DFT results

r²SCAN+rVV10 predicts that CsLiB2Br8 (R-3) has an atomic volume of 27.5 A^3/atom.

r2SCAN predicts that BaPt₃GeP (No. 63) has an atomic volume of 22.0 A^3/atom.

r²SCAN+rVV10 gives Ba6N3I2Cl (P-3m1) an atomic volume of 29.9 A^3/atom.

r2SCAN predicts that Ba2Zn3Sb2O2 (I4/mmm) has an atomic volume of 21.4 A^3/atom.